First-principles data

distorted, bare (100) slab of cubic TaN, C atom (bonded to 2 H, C and Al, and to Ta of the surface; one of 2 alike) of intact adsorbed AlEt3, coverage 0.65 per nm² by RPBE ΔSCF on r²SCAN+rVV10 geometries (remark: not checked against measurements; the thin slab distorts; the surface is metastable, as it has a lower form; the slab is probably too thin, so it may be 0.4 eV off) => core-level C 1s binding-energy shift (relative to C bonded to 2 H, C and Al in gaseous AlEt3, after adding the adsorbate-free surface's work function) -1.45 eV
cubic O₃Sc₂ (space group #206), Pd substitutional on Sc, on the 8a site with 6 O neighbours at a mean 2.12 Å by HSE (remark: a charge may not be stable; a further charge may be stable) => most positive stable charge state 1 e
aqueous conversion of [Ce(H3SiO4)2(H2O)6]²⁺ (dodecahedral, singlet, ligand bound by 2 O, protonated at O ×6) to [Ce(H3SiO4)2(H2O)5]²⁺ (capped octahedral, singlet, ligand bound by 2 O, protonated at O ×6), balanced by liquid water; ligand, in any protonation state: silicate by ωB97M-V/SMD//B3LYP-D4 with no outer waters (remark: not checked against measurements) => standard free energy change ΔG° at 25 °C 19.6 kJ/mol
SiHMe3 adsorbed on Si0.5Ge0.5(100), with OH on each dimer's Si and H on its Ge, on alternate sides of the row, coverage 0.82 per nm², reacted: split into SiC3H10O (with OH from the surface, unbound) and H (on Si), 1 Si-H bond opened by HSE06-D3//r²SCAN+rVV10 (remark: not checked against measurements; one random arrangement of the alloy; other products may be lower) => reactive adsorption energy from the gas (negative if exothermic) -0.89 eV
Ta on Mo's site in free-standing monolayer MoS2 (2H) under 2% biaxial compression by rev-vdW-DF2 => stable defect charge q (E_F = midgap) -1 e
gaseous IrO3, name: iridium trioxide by binary-encounter-Bethe (BEB) theory on G0W0 levels//ωB97X-D3(BJ) (remark: not checked against measurements) => ⟨σ_ion v⟩ for Maxwellian electrons at kT_e = 2 eV 9.5e-17 m³/s, ⟨σ_ion v⟩ for Maxwellian electrons at kT_e = 3 eV 1e-15 m³/s, ⟨σ_ion v⟩ for Maxwellian electrons at kT_e = 5 eV 8.4e-15 m³/s, ⟨σ_ion v⟩ for Maxwellian electrons at kT_e = 10 eV 5.2e-14 m³/s
fluorinated (111)-oriented slab of bixbyite In₂O₃ with 3.4 × 10¹⁴ fluorine atoms per cm², reaction In(dmae)* + 2 F* → In vacancy + InF2(dmae)(g) (dmae = 2-dimethylaminoethoxide) at a top In atom (originally bonded to 3 O and 3 F), 1.78 nm² cell by ωB97M-V//r²SCAN+rVV10 (remark: not checked against measurements) => E_des of the etch product 6.58 eV
nitrogen vacancy (V_N) in the vicinity of the SiO₂/GaN(11̄00) interface, 1.7 Å into the GaN from interface 1, at a site bonded to 4 Ga by TASK (remark: one site in one model; one charge is only metastable; the same calculation in HSE06 missed its lab check) => E_t − E_v (-2/-3), GaN 4.18 eV